{"compound": "CuInF5", "space_group": "#15", "method": "r2SCAN shifted to the HSE06 gap", "real part of the refractive index for E ∥ b at 589 nm": 1.47, "refractive index at 589 nm for light polarized at 13° to a": 1.50, "refractive index (589 nm, 34° from c)": 1.51}
{"compound": "Ba3(CO3)Cl4", "space_group": "Pnma", "method": "r2SCAN shifted to the HSE06 gap", "refractive index along the a axis at 589 nm": 1.75, "real part of the refractive index for E ∥ b at 589 nm": 1.76, "c-axis refractive index at 589 nm": 1.72}
{"compound": "Rb3NaPu2O9", "space_group": "#164", "method": "r2SCAN shifted to the HSE06 gap", "refractive index at 589 nm (E ⊥ c)": 2.34, "c-axis refractive index at 589 nm": 2.35}
{"compound": "Ac(SO4)F", "space_group": "#12", "method": "r2SCAN shifted to the HSE06 gap", "real part of the refractive index for E ∥ b at 589 nm": 1.57, "refractive index at 589 nm for light polarized at 42° to a": 1.59, "refractive index (589 nm, 28° from c)": 1.60}
{"compound": "Pm(SeO3)F", "space_group": "#11", "method": "r2SCAN shifted to the HSE06 gap", "refractive index at 589 nm nearly parallel to a*": 1.60, "real part of the refractive index for E ∥ b at 589 nm": 1.73, "refractive index (589 nm, 8° from c)": 1.79}
{"compound": "NaLiUS3", "space_group": "#11", "method": "r2SCAN shifted to the HSE06 gap", "refractive index at 589 nm for light polarized at 29° to a": 2.15, "refractive index (589 nm, 31° from c)": 2.36, "real part of the refractive index for E ∥ b at 589 nm": 2.52}
{"compound": "MnSn2S3", "space_group": "Pnma", "method": "r2SCAN+rVV10 shifted to the HSE06 gap", "refractive index along the a axis at 589 nm": 4.02, "real part of the refractive index for E ∥ b at 589 nm": 4.04, "c-axis refractive index at 589 nm": 3.38}
{"compound": "CsKPbBr4", "space_group": "#107", "method": "r2SCAN+rVV10 shifted to the HSE06 gap", "refractive index at 589 nm (E ⊥ c)": 2.03, "c-axis refractive index at 589 nm": 1.91}
{"compound": "BaAl2Ge2O8 feldspar", "method": "r2SCAN shifted to the HSE06 gap", "refractive index at 589 nm for light polarized at 37° to a": 1.62, "real part of the refractive index for E ∥ b at 589 nm": 1.63, "refractive index (589 nm, 26° from c)": 1.64}
{"compound": "CrVMoO6", "space_group": "P42nm", "method": "r2SCAN+U shifted to the HSE06 gap", "refractive index at 589 nm (E ⊥ c)": 4.03, "c-axis refractive index at 589 nm": 3.15}
{"compound": "Se2Cl2", "space_group": "P21/c", "method": "r2SCAN+rVV10 shifted to the HSE06 gap", "real part of the refractive index for E ∥ b at 589 nm": 2.11, "refractive index (589 nm, 23° from c)": 2.12, "refractive index at 589 nm for light polarized at 29° to a": 2.60}
{"compound": "LiAg5Br2Cl4", "space_group": "#38", "method": "r2SCAN+rVV10 shifted to the HSE06 gap", "refractive index along the a axis at 589 nm": 2.09, "real part of the refractive index for E ∥ b at 589 nm": 2.03, "c-axis refractive index at 589 nm": 2.05}
{"compound": "CsH2PO4", "space_group": "P21", "method": "r2SCAN shifted to the HSE06 gap", "real part of the refractive index for E ∥ b at 589 nm": 1.53, "n(589 nm, E ⊥ ab)": 1.54, "refractive index along the a axis at 589 nm": 1.55, "expt.": "CsH2PO4 (P21/m): refractive index 1.524 (at 589 nm, greatest principal value, optical microscopy)"}
{"compound": "ZnB12H12", "space_group": "#2", "method": "r2SCAN+rVV10 shifted to the HSE06 gap", "refractive index (589 nm, 28° from c)": 1.83, "index of refraction at 589 nm along a principal axis tilted 40° from b": 1.84, "refractive index along the a axis at 589 nm": 1.95}
{"compound": "LiSrScCl6", "space_group": "#163", "method": "r2SCAN+rVV10 shifted to the HSE06 gap", "refractive index at 589 nm (E ⊥ c)": 1.77, "c-axis refractive index at 589 nm": 1.76}
{"compound": "brownmillerite Ca2Al2O5", "method": "r2SCAN shifted to the HSE06 gap", "refractive index along the a axis at 589 nm": 1.78, "real part of the refractive index for E ∥ b at 589 nm": 1.77, "c-axis refractive index at 589 nm": 1.76}
{"compound": "NaCuCdF6", "space_group": "#163", "method": "r2SCAN shifted to the HSE06 gap", "refractive index at 589 nm (E ⊥ c)": 1.62, "c-axis refractive index at 589 nm": 1.57}
{"compound": "PbHfF6", "space_group": "#67", "method": "r2SCAN shifted to the HSE06 gap + spin-orbit coupling", "refractive index along the a axis at 589 nm": 1.71, "real part of the refractive index for E ∥ b at 589 nm": 1.72, "c-axis refractive index at 589 nm": 1.71}
{"compound": "C12H14CuN4O4", "space_group": "#4", "method": "r2SCAN+rVV10 shifted to the HSE06 gap", "refractive index (589 nm, 44° from c)": 1.61, "refractive index at 589 nm for light polarized at 44° to a": 1.70, "real part of the refractive index for E ∥ b at 589 nm": 1.71}
{"compound": "CaRuF6", "space_group": "#149", "method": "r2SCAN shifted to the HSE06 gap", "refractive index at 589 nm (E ⊥ c)": 1.59, "c-axis refractive index at 589 nm": 1.62}
{"compound": "Tl2Ni3S4", "space_group": "Fmmm", "method": "r2SCAN shifted to the HSE06 gap", "refractive index along the a axis at 589 nm": 3.77, "real part of the refractive index for E ∥ b at 589 nm": 3.88, "c-axis refractive index at 589 nm": 4.07}
{"compound": "Sm3BeCrS7", "space_group": "P63", "method": "r2SCAN shifted to the HSE06 gap", "refractive index at 589 nm (E ⊥ c)": 2.89, "c-axis refractive index at 589 nm": 3.03}
{"compound": "Na2In2TeS3", "space_group": "#5", "method": "r2SCAN+rVV10 shifted to the HSE06 gap", "refractive index at 589 nm for light polarized at 3° to a": 2.29, "real part of the refractive index for E ∥ b at 589 nm": 2.39, "refractive index (589 nm, nearly ⊥ ab plane)": 2.41}
{"compound": "Pb3Sb2Te2S4", "space_group": "#166", "method": "r2SCAN+rVV10 shifted to the HSE06 gap", "refractive index at 589 nm (E ⊥ c)": 5.95, "c-axis refractive index at 589 nm": 5.41}